| compound | case | theory | remark | Fermi-level-referenced Al 2p binding energy (calibrated with one measured line) [eV] |
|---|---|---|---|---|
| amorphous HfO2 sandwiched between W(110) electrodes with 6.2 additional O atoms/nm² | added Al atom (bonded to 1 O at 1.82 Å and 7 W at 2.65 to 3.05 Å; in the electrode's outer plane) at Al on W's site (in the electrode's outer plane) in a stack | PBEsol ΔSCF on r²SCAN geometries | atoms' shifts narrowly missed their lab check; one small model of the interface; the stack has a lower, rebuilt form; the oxide's binding energies are probably too high | 73.05 |